DFT results

A (10-1)-oriented surface of monocalcium aluminate-II was studied in DFT (r2SCAN) (remark: perhaps lowered by a distortion), where its surface energy equals 1.31 J/m^2. A (0001)-oriented surface of Hf2TlAsSe2 in P-3m1 was studied in r2SCAN+rVV10, where its surface energy equals 0.35 J/m^2. A (130)-oriented surface of calcium strontium orthosilicate in Pnma was studied in DFT (r2SCAN), where its surface energy equals 1.07 J/m^2. A (101)-oriented surface of Sn5Ir5Os3Ta8Li3Ge3 in Pmm2 was studied in DFT (r2SCAN) (remark: may be polar), where its surface energy equals 2.29 J/m^2. Within DFT (r2SCAN), a (0001)-oriented surface of Zr12C8S5 in R3m is found to have a surface energy of 0.05 J/m^2. A (101)-oriented surface of Ru4WSc2Lu in I4/mmm was studied in DFT (r2SCAN), where its surface energy equals 2.24 J/m^2. Within DFT (r2SCAN), a (1-12)-oriented surface of Al4Zn4Mg3Cu6Se16 in P1 is found to have a surface energy of 0.47 J/m^2. A (116)-oriented surface of TcMo3V4 in I4/mmm was studied in DFT (r2SCAN), where its surface energy equals 3.20 J/m^2. Within DFT (r2SCAN), a (010)-oriented surface of NiTiB3 in Cmcm is found to have a surface energy of 2.12 J/m^2. A (110)-oriented surface of Sn3Ba8Sb4O24 in Cmmm was studied in DFT (r2SCAN) (remark: may be polar), where its surface energy equals 1.18 J/m^2. The (20-1) surface of YAuTe2 in Cm was studied in r2SCAN+rVV10 (remark: may be polar), where its surface energy equals 0.31 J/m^2. A (001)-oriented surface of PdNi3Si4 in P2_1/m (spin polarization neglected) was studied in DFT (r2SCAN), where its surface energy equals 1.68 J/m^2.